[r2SCAN] NbTiN2 (110) surface in P4/mmm (remark: on (110), with the saddle 0.03 eV below the gas): r2SCAN E_act for surface dissociation of NH3 (gas-phase initial state) = 0.00 eV